{"compound": "ordered WBSe2.75S0.25", "space_group": "No. 164", "method": "r2SCAN+rVV10", "theoretical energy gap [eV]": 1.4}
{"compound": "CdPb", "space_group": "No. 109", "method": "DFT-r2SCAN", "ωp,mid/ωp,max (principal values)": 1, "solar absorptance of a flat surface [%]": 23, "T_vis (daylight, 10 nm thick film) [%]": 19, "localized surface plasmon resonance quality factor −ε1/ε2 at 633 nm": 0.87, "reflectance at 633 nm [%]": 75, "difference in %R between polarizations (λ = 633 nm) [points]": 8}
{"compound": "Mo2IrB6", "space_group": "No. 63", "method": "DFT-r2SCAN", "magnetic moment [μB per atom]": 0.0}
{"compound": "TiV4C", "space_group": "I4/mmm", "method": "DFT-r2SCAN", "theoretical energy gap [eV]": 0.0}
{"compound": "KSnSb", "space_group": "No. 186", "system": "temperature: 300", "method": "Boltzmann equation in r2SCAN", "r²SCAN-calculated mean κph at room temperature [W m-1 K-1]": 2.24, "lowest principal lattice thermal conductivity at room temperature from the phonon Boltzmann equation with r2SCAN force constants [W m-1 K-1]": 1.37, "max-to-min anisotropy ratio of the phonon thermal conductivity at room temperature from r²SCAN BTE calculations": 1.95, "average phonon broadening relative to mode frequency at room temperature from the BTE with the r2SCAN functional [%]": 2.20, "wave-like tunneling fraction of the lattice thermal conductivity at room temperature from the Boltzmann transport equation with r2SCAN [%]": 3.00}
{"compound": "(001)-oriented Rb3CuO2F2 surface", "space_group": "No. 71", "method": "r2SCAN+rVV10", "E_surf [J m⁻²]": 0.4}
{"compound": "SrPbTiSnS6", "space_group": "P21/m", "method": "DFT-r2SCAN", "theoretical energy gap [eV]": 0.7}
{"compound": "Bi2TiO5", "space_group": "No. 36", "method": "r2SCAN with spin-orbit coupling", "proportion of Rashba-type spin texture at the CB edge calculated with r²SCAN [%]": 15, "single-axis share of the spin texture at the conduction band minimum in r²SCAN [%]": 85, "overall weight of one spin axis in the CB-edge spin texture with the r2SCAN meta-GGA [%]": 81, "valence-band-edge valley splitting calculated with r²SCAN [meV]": 0.000}